| compound | symmetry | system | method | result |
|---|---|---|---|---|
| trigonal As<sub>3</sub>NbP<sub>3</sub>Ta<sub>5</sub> | P3m1 | - | r2SCAN+SOC | density of states N(E) averaged over approximately E<sub>F</sub> ± 0.4 eV 0.175 states/eV per atom |
| RuCo2CuAl4 | P4/mmm | neutral Co vacancy (site 1 of 2), 32-atom cell | optB88-vdW | density of states N(E) averaged over approximately E<sub>F</sub> ± 0.4 eV 0.347 states/eV per atom |
| Mn2Cr3WB8 | C2 | - | PBEsol | density of states N(E) averaged over approximately E<sub>F</sub> ± 0.4 eV 0.609 states/eV per atom; spin polarisation in the vicinity of the Fermi level -0.48 %; largest atomic spin magnetic moment 1.423 μB; E<sub>mix</sub> (ref. MnCr<sub>2</sub>B<sub>4</sub> and MnW<sub>2</sub>B<sub>4</sub>, both Immm) 9.907 meV per atom |
| monoclinic InNbO<sub>4</sub> | P2/c | point defect Sr<sub>Nb</sub>, 1 of 4 replaced | PET-OMat-S (machine-learned potential) | substitutional energy 7.18 eV |